DFT results

When the etch step (*Ge)3GeH + MeOH(g) → (*Ge)3Ge(OCH3) + H2(g) (MeOH replacing H) on Ge(111), with one H on each top Ge atom (1.25 nm² cell) is calculated with rev-vdW-DF2//r2SCAN+rVV10 (remark: r2SCAN+rVV10 missed its lab check on barriers), the activation barrier (from the adsorbed state) is 1.50 eV, the transition-state energy (relative to the separated reactants) is 1.31 eV, the reverse barrier (from the adsorbed products) is 1.57 eV and the overall barrier (largest rise from any state to a later one, desorption included) is 1.50 eV.
When the reaction O-SiMe2Cl* + O3 → O-SiMeCl(OOOMe)* (oxidant's insertion; following O-H* + SiMe2Cl2 → O-SiMe2Cl* + HCl; the grafted Si is bonded to one O of the surface) on silanol-terminated SiO2(101) in the α-cristobalite structure, αOH = 4.9 OH/nm² (single silanols only) (lateral cell area of 1.63 nm²) is calculated with HSE06-D3(BJ)//r2SCAN+rVV10 (remark: not checked against measurements; one determinant describes ozone poorly), the activation barrier (from the adsorbed state) is 1.18 eV, the transition-state energy (relative to the separated reactants) is 1.12 eV, the reverse barrier is 3.86 eV and the overall barrier (largest rise from any state to a later one) is 1.18 eV.
We ran RPBE//r2SCAN+rVV10 on the etch step (*Si)GeF3 → *SiF + GeF2(g) (GeF2 leaving; once the site has reacted with 2 F2; Ge in place of the reacting Si atom) on mono-F-terminated Si(100)-(2×1) (one F bonded to each dimer atom) (A = 1.18 nm² per surface cell) (remark: r2SCAN+rVV10 missed its lab check on barriers) and found that its activation barrier is 0.83 eV.
We ran rev-vdW-DF2//r2SCAN+rVV10 on the etch step (*N)3Si(NH2) + HF(g) → (*N)2SiF(NH2) + *NH (HF breaking the Si-N back bond) on β-Si3N4(10-10) with surface group densities of 4.5 nm⁻² for NH2 and 4.5 nm⁻² for NH (1.32 nm² slab model) (remark: r2SCAN+rVV10 missed its lab check on barriers; a higher saddle may lie on the way) and found that its activation barrier (from the adsorbed state) is 1.60 eV, its transition-state energy (relative to the separated reactants) is 0.76 eV and its reverse barrier is 1.24 eV.